{"formula": "α-cristobalite SiO2(101) with 4.9 single silanols per nm²", "case": "band of the symmetric C-H stretch of CH2 bonded to C and Ru (2 modes per cell) at the reacting site after the step O-H* + Ru(EtCp)(dmpd) → O-Ru(dmpd)* + EtCpH (dmpd = 2,4-dimethylpentadienyl), 1.6 nm² cell", "xc": "r2SCAN+rVV10", "remark": "not checked against measurements; the product may have lower forms", "surface-normal component of the infrared intensity per cell [km/mol]": 1.6}